DFT results

A vacancy of In next to a vacancy of O in InGaZnO4 (space group P2/m) (Ga and Zn ordered in rows, charge 0, spin 1/2, on the In site with 6 O at a mean 2.19 Å and the O site with 3 In and 1 Zn at a mean 2.12 Å, about Cs symmetry, nucleus: O with 1 Zn at 2.02 Å and 2 In at 2.22 Å, with the most spin) was studied in HSE, where its ¹⁷O HFC principal value Aii (lowest in magnitude) equals 81.7 MHz, its ¹⁷O A-tensor eigenvalue of intermediate magnitude equals 82.9 MHz, its ¹⁷O principal hyperfine coupling constant (largest in magnitude) equals -316 MHz and its core-polarisation term of the isotropic ¹⁷O HFCC equals 114 MHz.

N_{O}-P_{Si} in quartz (SiO2) (space group P3221) (charge -1, spin 1/2, about C1 symmetry, nucleus: O with 1 Si at 1.60 Å and 1 P at 1.71 Å, 1.71 Å from the atom with the most spin) was studied in HSE (remark: this charge is never the stable one), where its ¹⁷O HFC principal value Aii (lowest in magnitude) equals -84.0 MHz, its ¹⁷O A-tensor eigenvalue of intermediate magnitude equals -85.7 MHz, its ¹⁷O principal hyperfine coupling constant (largest in magnitude) equals -172 MHz and its core-polarisation term of the isotropic ¹⁷O HFCC equals 22.4 MHz.

Si on Hf's site next to interstitial O in monoclinic HfO2 (space group P21/c) (charge +1, spin 1/2, about C1 symmetry, nucleus: O with 1 O at 1.32 Å, 1 Si at 1.83 Å and 1 Hf at 2.68 Å, part of the defect and with the most spin) was studied in HSE, where its ¹⁷O HFC principal value Aii (lowest in magnitude) equals 46.5 MHz, its ¹⁷O A-tensor eigenvalue of intermediate magnitude equals 49.6 MHz, its ¹⁷O principal hyperfine coupling constant (largest in magnitude) equals -241 MHz and its core-polarisation term of the isotropic ¹⁷O HFCC equals 80.8 MHz.

Cu_{i} in α-Al2O3 (charge +2, spin 1/2, about Ci symmetry, nucleus: O with 4 Al at 1.91 to 2.07 Å and 1 Cu at 1.93 Å, 1.93 Å from the atom with the most spin, mean of 4 alike) was studied in HSE, where its ¹⁷O HFC principal value Aii (lowest in magnitude) equals -17.9 MHz, its ¹⁷O A-tensor eigenvalue of intermediate magnitude equals -17.9 MHz, its ¹⁷O principal hyperfine coupling constant (largest in magnitude) equals -60.6 MHz and its core-polarisation term of the isotropic ¹⁷O HFCC equals 10.9 MHz.

Au_{Zn} in zincite (ZnO) (charge 0, spin 1/2, about Cs symmetry, nucleus: O with 3 Zn at 1.97 to 1.98 Å and 1 Au at 2.25 Å, 2.25 Å from the atom with the most spin) was studied in HSE, where its ¹⁷O HFC principal value Aii (lowest in magnitude) equals -37.7 MHz, its ¹⁷O A-tensor eigenvalue of intermediate magnitude equals -37.9 MHz, its ¹⁷O principal hyperfine coupling constant (largest in magnitude) equals -149 MHz and its core-polarisation term of the isotropic ¹⁷O HFCC equals 31.5 MHz.